Simulation summary

r²SCAN shifted to the HSE06 gap predicts that Ba3MgSn2 (Ibam, no. 72) has a long-wavelength index of refraction of 3.96, an ε_inf of 15.7, a refractive index at 589 nm of 3.59, a double refraction at long wavelengths of 0.435, an optical birefringence at 589 nm of 0.569 and a threshold energy for direct absorption of 1 per micrometer of 0.80 eV.